First-principles data

DFT-r2SCAN gives the neutral point defect V_Ni (site 1 of 3) in Ni3RhGe4 in Pm, #6 (32 atoms per supercell) a density of states within about 0.4 eV of the Fermi energy of 0.326 states/eV per atom.

r2SCAN+D3(BJ) gives the point defect Si_In in Bi2Te3-type In2Te3 (1 in every 14 substituted) a density of states within about 0.4 eV of the Fermi energy of 0.314 states/eV per atom.

HSE12s predicts that the neutral point defect V_Au in Sn3In5Au4 in Fmm2, #42 (24 atoms per supercell) (remark: doubtful) has a density of states within about 0.4 eV of the Fermi energy of 0.304 states/eV per atom.

DFT-PBEsol predicts that the point defect Ge_Si in Ru2LaSi2N in I4/mmm, #139 (Ge doping level: 5.56%) has a density of states within about 0.4 eV of the Fermi energy of 0.399 states/eV per atom.

DFT-HSE06 gives the point defect Fe_Cu in L12 Cu3Pd in Pm-3m, #221 (1 in every 24 substituted) a density of states within about 0.4 eV of the Fermi energy of 0.225 states/eV per atom, a spin polarization near E_F of -5.06 %, a total magnetization of the cell of 3.894 μB and a maximum spin magnetic moment on a single atom of 3.578 μB.

DFT-PBEsol predicts that GaMn2ZrHf3Sb2 in Amm2, #38 (remark: not the ground state) has a density of states within about 0.4 eV of the Fermi energy of 0.648 states/eV per atom, a spin polarization near E_F of 4.54 %, a shear modulus (VRH average) of 24.15 GPa, a Young's modulus (Voigt–Reuss–Hill average) of 67.07 GPa, a maximum zone-centre phonon frequency ω_max of the modelled cell of 281.5 cm⁻¹ and a maximum spin magnetic moment on a single atom of 3.483 μB.

r2SCAN+rVV10 predicts that the neutral point defect V_Te (8-fold site) in AlNi6Te2 in Cm, #8 (36 atoms per supercell) has a density of states within about 0.4 eV of the Fermi energy of 0.861 states/eV per atom.

DFT-PBEsol predicts that a neutral O interstitial in VCr3 in P4/mmm (32-atom cell) has a density of states within about 0.4 eV of the Fermi energy of 0.664 states/eV per atom.

DFT-HSE06 predicts that Zn substituting for Pt (site 4 of 4) in Pt9CuSn2 in P4/mmm (1 in 18) has a density of states within about 0.4 eV of the Fermi energy of 0.428 states/eV per atom.

OFR2 predicts that PdAg5Sc2In4 in I4mm, #107 has a density of states within about 0.4 eV of the Fermi energy of 0.341 states/eV per atom.

DFT (LDA) gives the point defect Au_Fe in austenite (Fe) (1 in every 27 substituted) a density of states within about 0.4 eV of the Fermi energy of 1.617 states/eV per atom, a spin polarization near E_F of -27.88 %, a total magnetization of the cell of 65.62 μB and a maximum spin magnetic moment on a single atom of 2.502 μB.

r2SCAN+D3(BJ) gives ordered PtSe1.2Te0.8 in P-3m1, #164 a density of states within about 0.4 eV of the Fermi energy of 0.317 states/eV per atom.

DFT (LDA) gives the point defect Se_S (next to 2 Mo and 1 Zr) in ordered ZrW0.5Mo0.5S4 in Pmm2, #25 (1 in every 16 substituted) a density of states within about 0.4 eV of the Fermi energy of 0.575 states/eV per atom.

N12 predicts that the point defect Ca_Sr (next to 10 Ag and 8 Zn) in Zn5Ag5Sr2 in Pmmm, #47 (1 in every 4 substituted) has a density of states within about 0.4 eV of the Fermi energy of 0.442 states/eV per atom.

AM05 predicts that ordered Sn0.5Ge0.5In2Se4 in R3m, #160 has a density of states within about 0.4 eV of the Fermi energy of 0.264 states/eV per atom.

r2SCAN+SOC predicts that a neutral Al-on-Mo antisite (8-fold site) in TaWMo4Al2 in R-3m (32-atom cell) has a density of states within about 0.4 eV of the Fermi energy of 0.816 states/eV per atom.

DFT-HSE06 predicts that Ga2In2Ca4P3N in I4mm, #107 (remark: doubtful) has a density of states within about 0.4 eV of the Fermi energy of 0.177 states/eV per atom.

DFT-r2SCAN predicts that SnIn4 in C2/m, #12 has a density of states within about 0.4 eV of the Fermi energy of 0.440 states/eV per atom.

SOGGA predicts that Au2Cu13 in P-1 has a density of states within about 0.4 eV of the Fermi energy of 0.300 states/eV per atom.

r2SCAN+SOC predicts that Nb2Ta4Si2C7P in Pm, #6 (small pair separation) has a density of states within about 0.4 eV of the Fermi energy of 0.281 states/eV per atom.

optB88-vdW predicts that Nb substituting for Ta (site 3 of 3) in VTaC2 in P3 (1 in 9) has a density of states within about 0.4 eV of the Fermi energy of 0.495 states/eV per atom.

r2SCAN+D3(BJ) predicts that the point defect Sb_Te (site 2 of 3) in ordered HfS0.5Te1.5 in Pm, #6 (1 in every 12 substituted) has a density of states within about 0.4 eV of the Fermi energy of 0.229 states/eV per atom.

DFT-r2SCAN predicts that Pb substituting for Si in ScAl2Si in I-4m2 (20% Pb) has a density of states within about 0.4 eV of the Fermi energy of 0.348 states/eV per atom.

DFT-HSE06 predicts that ordered Pd4Se0.5S0.5 in P-4, #81 has a density of states within about 0.4 eV of the Fermi energy of 0.364 states/eV per atom.